Computed values

LaAlI [P-3m1] by r2SCAN+rVV10 => magnetic moment 0.06 Bohr magnetons per atom
Na2CdSe2 [Pbcn] by DFT-r2SCAN => magnetic moment 0.00 Bohr magnetons per atom
RaSbI [Pnma] by vdW-DF3-opt2 => magnetic moment 0.00 Bohr magnetons per atom
NaFeS2 [Cm] by DFT-r2SCAN => magnetic moment 0.00 Bohr magnetons per atom